Computed values

Q: What does DFT-PBEsol give for orthorhombic CaPdAuSi2 (space group F222, #22)?
A: The volume is 17.8 A^3/atom.

Q: What does DFT-r2SCAN give for the (100) facet of tetragonal VMoC (space group I-4m2, #119) (6.2 Å slab)?
A: The E_surf is 2.27 J m⁻².